DFT results

According to r²SCAN+rVV10, CmSeI (space group Pmmn) has a shear modulus of 13 GPa and a modulus of elasticity in tension of 32 GPa. At the r²SCAN+rVV10 level, NaHgAs (space group P2_1/m) shows a shear modulus of 10 GPa and a modulus of elasticity in tension of 25 GPa.